First-principles data

formula; system; functional; remark; result
interfacial W in the Rh(111)/N-TaN(0001) coincidence interface (N-terminated TaN, WC structure type); substitution at the most compressed Rh site, coverage one solute per 1.00 nm², 16 and 13 surface cells matched, relative rotation 13.9°, TaN strained 1.5% and 1.5%; r2SCAN; "not checked against measurements; an idealized interface, with no sites tried inside the TaN"; E_seg vs. substitutional solute in bulk Rh (E_seg < 0: segregation favored) -0.01 eV
aluminum nitride; substitutional K impurity at the Al site (K_Al), total magnetic moment 1 μB for q = -1 and 0 μB for q = -2; HSE06; such values missed their lab check; PL FWHM (0 K, electron capture, initial charge -1) 0.53 eV